Y2InGaO6 in P-6m2, no. 187, under an applied pressure of 16 GPa by DFT (LDA) → theoretical minimum direct band gap 3.124 eV
2H-silicon carbide in P63mc, no. 186, initialized in the wurtzite phase by DFT-PBEsol → theoretical minimum direct band gap 3.847 eV [measured: SiC (3C, F-43m): smallest direct gap 6.0 eV (298 K)]
Ba2GaTaO6 in Fm-3m by HSE06@PBE → theoretical minimum direct band gap 5.802 eV
Mg2ZnO3 in P3m1, no. 156, P3m1 configuration, 33% heteroatomic pairs by DFT-HSE06 → theoretical minimum direct band gap 3.747 eV